DFT results

At the vdW-DF3-opt1 level, cubic Ca<sub>3</sub>Mg (Pm-3m) shows a density of electronic states g(E) within roughly 0.2 eV on either side of the Fermi level of 1.255 states/eV per atom and an average band velocity magnitude at E<sub>F</sub> of 2.902 10⁵ m/s.
According to WC, orthorhombic YCoIn<sub>2</sub> (Cmcm) has a density of electronic states g(E) within roughly 0.2 eV on either side of the Fermi level of 0.813 states/eV per atom.